First-principles data

crystal  symmetry  functional  B<sub>0</sub> [GPa]  expt.
Ta<sub>2</sub>WGe<sub>6</sub>  No. 21  DFT (r2SCAN)  171  -
YMg<sub>3</sub>Cu<sub>8</sub>  No. 160  DFT (r2SCAN)  102  -
Sc4RhCu2Ga  R-3m  DFT (r2SCAN)  104  -
Cu<sub>2</sub>HgGeTe<sub>2</sub>Se<sub>2</sub>  No. 42  r2SCAN+rVV10  59  -
hafnium(IV) selenite (Hf(SeO<sub>3</sub>)<sub>2</sub>)  No. 146  r2SCAN+rVV10  29  -
Ba<sub>2</sub>Pt<sub>7</sub>O<sub>18</sub>  No. 2  DFT (r2SCAN)  143  -
Ti6PtBi  Pm-3  DFT (r2SCAN)  136  -
lanthanum(III) oxide (La<sub>2</sub>O<sub>3</sub>)  No. 148  DFT (r2SCAN)  92  La2O3 (A-type hexagonal, P-3m1): bulk modulus 113 GPa
Zr<sub>3</sub>Au<sub>4</sub>  No. 139  DFT (r2SCAN)  148  -
Ta<sub>2</sub>CoSi<sub>2</sub>  No. 12  DFT (r2SCAN)  230  -
LaZn<sub>2</sub>Al<sub>6</sub>  No. 123  DFT (r2SCAN)  82  -
Zr3Fe4Si4  Immm  DFT (r2SCAN)  152  -
MgHfCoIr  F-43m  DFT (r2SCAN)  154  -
C3H5CuN4S  P21/c  r2SCAN+rVV10  21  -
PdCu4Zn4  I4/mmm  DFT (r2SCAN)  141  -
MgAg<sub>2</sub>Au<sub>8</sub>  No. 12  DFT (r2SCAN)  134  -
TaRhCu<sub>4</sub>  No. 216  DFT (r2SCAN)  216  -
Ba<sub>2</sub>AuZn<sub>3</sub>Ga<sub>4</sub>  No. 115  DFT (r2SCAN)  55  -
MgZnO<sub>2</sub>  No. 166  DFT (r2SCAN)  179  -
Sn<sub>2</sub>SeS<sub>3</sub>  No. 6  r2SCAN+rVV10  34  -
MnSbO4  Cmmm  r2SCAN+U  161  -
TmAlB<sub>4</sub>  No. 55  DFT (r2SCAN)  188  -
TmCrO<sub>4</sub>  No. 98  r2SCAN+U  150  -
barium monosilicide (BaSi)  No. 63  DFT (r2SCAN)  35  -